Simulation summary

| crystal | space group | functional | remark | hole effective mass (harmonic mean over directions) [m_0] |
|---|---|---|---|---|
| rhombohedral Li8SnO6 | R-3 | GGA-PBE | doubtful | 1.981 |